First-principles data

With r²SCAN molecular dynamics, we obtain for one impact of a neutral 25 eV Ar atom on bare Al(100) (incident along the normal, aimed at a point 0.1 Å from the highest Al atom, on a line that passes 0.10 Å from Al at the top and 1.90 Å from Al 2.1 Å below the top, slab at 0 K) (remark: one trajectory, not a mean) a kinetic energy of the reflected Ar of 1.47 eV, a share of its energy that the reflected Ar keeps of 5.9 %, an exit angle of the reflected Ar (from the normal) of 6 degrees and a scattering angle of the reflected Ar (from its incident direction) of 174 degrees.